formula & space group & case & method & remark & effective activation energy at 300 °C of diffusion by the Ru interstitial, formation plus migration [eV] & effective activation energy at 300 °C of diffusion by the Si interstitial, formation plus migration [eV] \\
\hline
RuSi & Pm$\bar{3}$m, No. 221 & Ru excess of 0.2 at.% & r2SCAN + dilute-defect thermodynamics & this method missed its lab check on diffusion in compounds; a lower path may exist & 8.51 & 7.01 \\